Calculated properties

* vacancy-ordered double perovskite cesium tellurium iodide, interstitial H: HSE (remark: further charges may be stable) transition level above valence band (+1/0) 1.29 eV, transition level below conduction band (+1/0) 0.48 eV, transition level above valence band (0/-1) 1.75 eV, transition level below conduction band (0/-1) 0.02 eV
* Pd7Se2 [P21/c], (10-4) surface, ending in Se over 2 Pd: r²SCAN work function 5.00 eV